DFT results

| Compound | Space group | Theory | Bulk modulus [GPa] |
|---|---|---|---|
| Fr$_6$O$_2$IBr | #187 | PET-MAD-S 1.6+D3(BJ) (machine-learned potential) | 10 |